Computed values

Crystal  Case  Method  Remark  Zn 2p core-level binding energy shift relative to the Zn average in the defect-free film [eV]
low-density a-InGaZnO<sub>4</sub> model with ρ = 5.24 g·cm⁻³  Zn atom (neighbours O at 1.85, 1.92, 2.02 and 2.19 Å; nearest metal Zn at 2.76 Å; 2.3 Å from the defect) at an O vacancy (charge +2; the missing O was bonded to 2 In and 2 Zn; nearest metals In at 2.0 Å, Zn at 2.2 Å, Zn at 2.3 Å, Ga at 3.4 Å and Ga at 3.8 Å)  r²SCAN ΔSCF  not checked against measurements; a learned potential made the glass; includes a lasting rearrangement of the glass; without the cell's charged background, about 0.2 eV higher per unit of positive charge  0.82